DFT results

| Compound | Symmetry | Case | Theory | Result |
|---|---|---|---|---|
| HfZrS2Se2 | - | sheet, +1% biaxial strain in its plane | DFT (PBE) | strain energy 2.079 meV per atom; mean in-plane stress (σxx + σyy)/2 (negative in compression) 0.824 N/m |
| AlBiFe2O6 | R3 | -3% uniaxial strain along [0001] | DFT (PBEsol) | mean transverse strain ε_trans 0.795 % |
| CoBrCl | - | two-dimensional crystal | DFT (PBE) | largest local magnetic moment (spin contribution) 2.517 μB |
| VReSe2S2 | - | two-dimensional crystal | DFT (PBE) | length of lattice vector a 3.199 Å; b lattice parameter 5.550 Å; average nearest-neighbor distance 2.398 Å; thickness t measured between outermost atomic centres 3.375 Å; distance from sulfur to the closest atom in its first coordination shell 2.341 Å; longest S–neighbour distance in the first coordination sphere 2.381 Å |